[r2SCAN+rVV10] CH3-functionalized a-SiO2 with 4.1 Si-CH3 sites per nm², C atom (in C3H6O2; bonded to 3 H and C) of reacted EtCOOH (turned into C4H9O2 (with CH3 from the slab, on Si)), coverage 0.69 per nm² (remark: one small patch, and a learned potential made the glass; other products may be lower): bond length C-H = 1.09 Å, bond length C-C = 1.52 Å, height above the adsorbate-free surface's top heavy atom = 0.1 Å
[r2SCAN+rVV10] Mo(110)-(2×1)-O (θ = 1/2, 3-fold hollow sites), C atom (bonded to H, O and 2 C) of intact adsorbed iPrOH, coverage 0.89 per nm²: bond length C-H = 1.09 Å, bond length C-O = 1.49 Å, bond length C-C = 1.51 Å, height above the adsorbate-free surface's top heavy atom = 2.1 Å
[r2SCAN+rVV10] adsorbate-free Ru(0001), C atom (bonded to 3 H, and to 3 Ru of the surface) of intact adsorbed CH3, coverage 0.99 per nm²: bond length C-H = 1.12 Å, shortest bond length C-Ru (to the surface) = 2.28 Å, longest bond length C-Ru (to the surface) = 2.29 Å, height above the adsorbate-free surface's top heavy atom = 1.7 Å
[r2SCAN+rVV10] hydroxylated monoclinic HfO2(-111), with 2.3 terminal OH and 2.3 bridging OH per nm², C atom (in C6H15HfN2; bonded to 2 H, N and C) of the adsorbed product of the step O-Hf(NEtMe)3* → O-Hf(NEtMe)(NMeCHMe)* + HNEtMe (earlier: Hf(NEtMe)4 binds at O-H and loses NEtMe as HNEtMe), coverage 0.76 per nm² (remark: the product may have lower forms): bond length C-H = 1.09 Å, bond length C-N = 1.49 Å, bond length C-C = 1.53 Å, height above the adsorbate-free surface's top heavy atom = 1.2 Å
[r2SCAN+rVV10] bare (0001) surface of α-Al2O3, C atom (bonded to 3 H and C; one of 2 alike) of intact adsorbed AlMe2(OiPr), coverage 0.73 per nm² (remark: at best metastable, as a reacted form is lower): bond length C-H = 1.09 Å, bond length C-C = 1.52 Å, height above the adsorbate-free surface's top heavy atom = 2.9 Å
[r2SCAN+rVV10] Ir(111), with a quarter layer of O in fcc hollows (2×2), C atom (bonded to H, C and N, and to Ir of the surface) of intact adsorbed pyrrole, coverage 0.98 per nm² (remark: a bond of the surface opens): bond length C-H = 1.08 Å, bond length C-C = 1.42 Å, bond length C-N = 1.46 Å, bond length C-Ir (to the surface) = 2.16 Å, height above the adsorbate-free surface's top heavy atom = 0.9 Å
[r2SCAN+rVV10] clean TiN(100) slab, C atom (bonded to 2 H and 2 C; one of 2 alike) of intact adsorbed 3-hexyne, coverage 0.86 per nm² (remark: a bond of the surface opens): bond length C-H = 1.10 Å, shortest bond length C-C = 1.49 Å, longest bond length C-C = 1.53 Å, height above the adsorbate-free surface's top heavy atom = 3.3 Å